| Formula | System | Theory | Remark | Result |
|---|---|---|---|---|
| a regular As-As bond near the interface of Al2O3 on As-terminated GaAs(001) | 1.5 Å into the GaAs from interface 2, the lower As-terminated (001) face of GaAs against Al2O3, total charge +1, reaction: among the atoms of As-H-As, a step that breaks As-H, As-As and O-Al and forms As-As, As-Al and O-H | HSE06 | one path at one site in one model; a more direct path may be much lower; an end point may not be fully relaxed; more than one step, with one saddle converged; not checked against measurements | forward activation energy 2.44 eV |
| [In(C₆H₄O₂)₃]3− in water | distorted octahedral, singlet, ligand bound by 6 phenolic O; ligand, in any protonation state: catecholate | ωB97M-V/SMD//B3LYP-D4 with no outer waters | - | HOMO energy -6.955 eV; lowest virtual orbital energy εL (possibly a diffuse state) 0.750 eV; Gibbs energy of solvation in a continuum solvent -1392.1 kJ mol⁻¹; μ about the COM 0.04 D |
| Ta atom dissolved interstitially in amorphous Ta₃₉Al₁₄N₄₇ | initially placed in the largest voids and relaxed, averaged over sites | r²SCAN | a learned potential made the glass | net atomic charge of Ta from Bader analysis, saddle point of the easiest hop 1.45 e; Bader volume of Ta at the saddle point of the lowest-barrier hop 14.5 Å3; m_Ta at the transition state (TS) of the lowest-barrier hop 0 μB; NN distance of Ta (saddle point, lowest-barrier hop) 2.02 Å |
| amorphous phase of Ti₅₄Si₃₆C₁₀ | prepared by the melt-quenching technique | PBEsol | some light atoms bonded to each other; a learned potential made the glass | separation of the closest pair of C atoms 1.45 Å; minimum C–Si pair distance r_min 1.83 Å; minimum C–Ti pair distance r_min 1.99 Å; separation of the closest pair of Si atoms 2.29 Å; minimum Si–Ti pair distance r_min 2.33 Å; separation of the closest pair of Ti atoms 2.45 Å |